First-principles data

1. CaTiCu2Ge (I-4m2, #119): PBEsol density of states within about 0.2 eV of the Fermi energy 0.526 states/eV per atom, shear modulus (VRH average) 37.85 GPa, Young's modulus (Voigt–Reuss–Hill average) 99.89 GPa, stiffness matrix element C11 122.7 GPa, stiffness matrix element C12 84.98 GPa, stiffness matrix element C13 70.48 GPa